Simulation summary

amorphous In-Ga-Zn oxide (In:Ga:Zn = 4:1:1), O atom (bonded to 2 In and 2 Ga; 3.64 Å from the defect) at interstitial H (charge -1; as H on metal; nearest metals Zn at 1.6 Å, In at 1.8 Å, In at 3.0 Å, Ga at 3.2 Å and In at 3.2 Å); HSE06 on r²SCAN geometries (remark: such values missed their lab check; a learned potential made the glass; usually not the lowest form at this charge); quadrupole coupling C_Q of ¹⁷O: -2.46 MHz
an antiparallel bilayer of HfSe2 sliding from AbC AcB to AbC BaC stacking, at -2% biaxial strain, sites lettered from the bottom, anions in capitals; LDA (remark: not checked against measurements; rough, as the gap is nearly or fully closed; the LDA lacks long-range dispersion); interlayer binding energy: 12.63 meV/Å²
a single In adatom on bare TiN(100); RPBE (remark: the same calculation in r2SCAN+rVV10 missed its lab check on barriers; the program warned about an electronic state); hopping diffusion barrier in the easiest direction: 0.185 eV
CH3C(CH2)CH3* → CH3C(CH2)CH2* + H* on the Si-terminated tetragonal WSi2(112) surface; harmonic transition-state theory on rev-vdW-DF2 (remark: this method missed its lab check on barriers); log10 of the forward rate constant in s⁻¹ (200 °C): 8.1; log10 of the forward rate constant in s⁻¹ (300 °C): 9.1; log10 of the forward rate constant in s⁻¹ (400 °C): 9.8; log10 of the backward rate constant in s⁻¹ (300 °C, per site at unit coverages): 5.4; log10 of the reaction probability per collision from the gas (300 °C): 0.0
Co substituting for Al at the (211) twin boundary in θ-CuAl2, 1.36 solute atoms per nm²; r²SCAN (remark: may include another fault beside the boundary; the functionals differ on the solute's moment); magnetic moment of the Co solute: 0.90 μB
clean Cu2O(111), ordered monolayer of the sulfonic acid C18H38O3S (R-SO3H → RSO3* + H*, R = octadecyl, H* on a surface anion), surface density 3.23 molecules per nm², 1 in each cell; rev-vdW-DF2 (remark: this kind of calculation missed its lab check; a non-stoichiometric surface may be more stable; includes a rearrangement of the surface); monolayer thickness (from the uncoated surface's top atom to the molecules', not counting H): 16.2 Å
attack of aqueous HF on SiH(GeH3)F–H (molecular model of SiGe) with Si–H bond rupture, 3 added explicit waters, c(etchant) = 1 mol/L, along the associative path; DLPNO-CCSD(T)/CBS//B3LYP-D4 plus ωB97M-V/SMD solvation (remark: this method missed its lab check); Gibbs energy barrier at 25 °C (largest rise from the reactants or any minimum reached first): 71.6 kJ/mol; log10 of the Eyring rate per bond in s⁻¹ (25 °C, 1 mol/L of etchant): 0.2
gaseous TaCl4(OH)⁻, doublet, anion of: tetrachloro(hydroxo)tantalum; ωB97X-D3(BJ); zero-point energy: 0.488 eV; lowest harmonic wavenumber: 68 cm-1; highest harmonic wavenumber: 3882 cm-1
Cl occupying the oxygen site in a-InGaZnO4, oxygen position formerly bound to one zinc (1.91 Å) and three indium atoms (2.16, 2.16, 2.29 Å); HISS (remark: a learned potential made the glass; not checked against measurements; one site in one model); reaction energy of filling the O vacancy (negative if favourable) (from ½Cl2, charge 0 when empty and +1 when filled, Fermi level at the conduction band minimum): -1.05 eV; reaction energy of filling the O vacancy (negative if favourable) (from ½Cl2, charge +2 when empty and +1 when filled, Fermi level at the conduction band minimum): -2.61 eV
gas-phase reaction SnCl4(py) → SnCl4 + pyridine, py: pyridine; a collision-limit estimate on PBE0-D3(BJ) (remark: not checked against measurements); log10 of an upper bound on the high-pressure rate constant in s⁻¹ (200 °C): 10.8; log10 of an upper bound on the high-pressure rate constant in s⁻¹ (300 °C): 12.1; log10 of an upper bound on the high-pressure rate constant in s⁻¹ (400 °C): 12.9
an isolated pair of neutral Si and La atoms, lowest electronic state found, spin-unrestricted; scalar-relativistic r²SCAN; expectation value of S² (2 Å apart): 0.76; expectation value of S² (2.2 Å apart): 0.76
the gas-phase reaction ZrCl3(OEt) → ZrCl2(OEt) + Cl; a collision-limit estimate on r²SCAN-D4//PBE0-D3(BJ) (remark: not checked against measurements); log10 of an upper bound on the high-pressure rate constant in s⁻¹ (200 °C): -36.4; log10 of an upper bound on the high-pressure rate constant in s⁻¹ (300 °C): -26.9; log10 of an upper bound on the high-pressure rate constant in s⁻¹ (400 °C): -20.3
Si–Ge bond oxidation in SiHF2-GeH3 (SiGe model cluster) by aqueous HO2⁻, extra explicit H2O: 3, etchant: 1 mol/L, reaction type: multistep oxidation; ωB97M-V/SMD//B3LYP-D4 (remark: this method missed its lab check; ωB97M-V's barriers for Ge and SiGe are far above those from measured etch rates); Gibbs energy barrier at 25 °C (largest rise from the reactants or any minimum reached first): 38.8 kJ/mol; log10 of the Eyring rate per bond in s⁻¹ (25 °C, 1 mol/L of etchant): 6.0
amorphous SiO2 with 4.1 OH per nm², reaction O-[C3H9Si]* + HfCp(OMe)3 → O-Hf(C5H5)(OMe)2* + [C3H9Si]OMe (HfCp(OMe)3 = (cyclopentadienyl)trimethoxohafnium) at a full inhibitor layer of (dimethylamino)trimethylsilane (bound by SiMe3(NMe2) + H* → SiC3H9* + C2H7N; 2.8 per nm²), less one molecule per cell,, 1.45 nm² cell; rev-vdW-DF2//r²SCAN+rVV10 (remark: not checked against measurements; one patch of a glass that a learned potential made; the slab has a lower form); reaction energy (from the separated reactants to the adsorbed products): 0.23 eV
HfO2 in the tetragonal P42/nmc structure with Ba replacing 3.12% of the cations, charge-balanced by vacancies on 1.56% of the O sites, Hf31BaO63 SQS supercell, one configuration, matched to the polar phase's (111) plane at +1% biaxial strain, own lowest-energy orientation; HSE06 on r²SCAN+rVV10 geometries (remark: not checked against measurements; the tetragonal cell is distorted, and is tetragonal only on average); calculated band gap (counting any defect levels): 5.91 eV
aqueous ligand exchange reaction [SiO2(OH)2]²⁻ + C4H6O5 → [Si(C4H3O5)(OH)3]²⁻ + H2O, ligand, in any protonation state: L-malate; ωB97M-V/SMD//B3LYP-D4 with 12 explicit outer waters (remark: not checked against measurements, and ωB97M-V/SMD's mean absolute error on binding constants is 1.8 log units); log10 of the equilibrium constant at 25 °C: 12.3; standard Gibbs energy of reaction at 25 °C: -70.0 kJ/mol